Simulation summary

| formula | symmetry | functional | result |
|---|---|---|---|
| KYb(CO3)2 | C2/c | DFT (r2SCAN) | elastic stiffness constant C46 3.1 GPa |
| Zr3Cu3Al2 | P-62m | DFT (r2SCAN) | DOS at the Fermi level 0.80 per eV per atom |